Computed values

Ga4Al2P5As [P3m1], neutral Ga vacancy (site 2 of 4), 36-atom cell, from the pure elements; DFT-LDA (remark: doubtful: it includes the strain energy of another functional's geometry); defect formation energy: 4.50 eV
OsCl4 [Cmmm], antimony-for-osmium substitution, 1 of 6 replaced; DFT-LDA (remark: doubtful: it includes the strain energy of another functional's geometry); energy of substitution: -1.21 eV
Fr4OCl2, (100)-oriented film, ~14 Å thick, indexed on the ordered crystal's axes; GGA-PBEsol; lattice parameter a: 5.810 Å; b: 17.49 Å; mean NN distance: 3.035 Å; vertical distance between the top and bottom atoms: 12.26 Å
Ba4IrCuZn2 (11-20) [P-6m2], t_film = 8.9 Å; HSEsol; density of states N(E) averaged over approximately EF ± 0.2 eV: 0.642 states/eV per atom
ScZrN2 [R-3m], (11-20) surface, 6.4 Å film; HSE (remark: doubtful: it includes the strain energy of another functional's geometry); surface energy: 3.04 J/m²
MgFe6P4 [P-6m2]; r²SCAN; formation energy per atom: -0.29 eV atom⁻¹
NiTa2S6, neutral vacancy on the sulfur sublattice (next to 1 Ni) in a sheet, calculated in a cell of 27 atoms; HSE12s (remark: doubtful); net spin magnetic moment per cell: 1.986 μ_B
HfNbV2O8 [Cm], tantalum-for-vanadium substitution (6-fold site), 1 of 6 replaced; r2SCAN+rVV10; density of states N(E) averaged over approximately EF ± 0.4 eV: 0.084 states/eV per atom; spin polarisation in the vicinity of the Fermi level: 98.14 %; net spin magnetic moment per cell: 9 μ_B; maximum spin magnetic moment on a single atom: 1.658 μ_B
ZrAg5 (110) [P4/mmm], t_film = 4.1 Å; DFT-LDA; calculated band gap: 0.00 eV
alpha-UOF4, chlorine-for-fluorine substitution (site 3 of 3), 1 of 24 replaced; GGA-PBEsol; lattice constant c: 5.996 Å; average bond length at the dopant site (2 nearest neighbors): 2.702 Å; relative change in volume per atom: 4.026 %
Ag2InSnTe4 [I-42m], titanium-for-tin substitution, 1 of 4 replaced; MACE-MPA-0 (machine-learned potential); energy of substitution: -0.90 eV
CsNa2F3 (010) [Immm], t_film = 6.9 Å; r2SCAN+SOC; surface energy: 0.34 J/m²
Ga2Al4N3As3 [P3m1], Se substituting for As (next to 1 Al and 3 Ga), 1 in 9; PET-MAD-S 1.6 (machine-learned potential); energy of substitution: -0.31 eV
BaNiSi (100) [P4/nmm], t_film = 8.0 Å; GGA-PBEsol; surface energy: 0.83 J/m²
MgZnSiO4 [Pmc21], neutral vacancy on the magnesium sublattice, 28-atom supercell, referenced to the pure elements; HSE (remark: doubtful: it includes the strain energy of another functional's geometry); defect formation energy: 8.55 eV
Ba2Pd3Ga4Sn [C222], aluminum-for-gallium substitution (site 1 of 3), 1 of 12 replaced; GGA-PBEsol; energy of substitution: -0.05 eV
Ni2CuIn [I4/mmm]; SevenNet-0 (machine-learned potential); shear modulus (VRH average): 34.61 GPa; Hill-averaged Young's modulus: 96.63 GPa; c11: 190.7 GPa; c12: 125.9 GPa; c13: 147.1 GPa; c33: 171.6 GPa
BaNiF6 [R-3m], (11-20) surface, 3.7 Å film; HSE; mean NN distance: 1.891 Å; slab thickness between the outermost nuclei: 2.455 Å; min. internuclear distance: 1.769 Å
Sr6Se2Te3S [Cm]; r²SCAN; formation energy per atom: -2.20 eV atom⁻¹
Ti2FeAl3 (10-10) [P63/mmc], t_film = 4.4 Å; GGA-PBEsol; surface energy: 1.79 J/m²
VCrIrSi (110) [F-43m], t_film = 4.1 Å; GGA-PBEsol (remark: doubtful); calculated band gap: 0.00 eV
ordered InP0.2As0.4Sb0.4 (100) [I-4m2], t_film = 8.8 Å; DFT-LDA; electron affinity: 4.12 eV
CoCrP2 [P21/m]; MS-PBEl; density of states N(E) averaged over approximately EF ± 0.4 eV: 0.609 states/eV per atom
PdFeOTe (101) [P4/nmm], t_film = 7.0 Å; BEEF-vdW; work function φ: 4.84 eV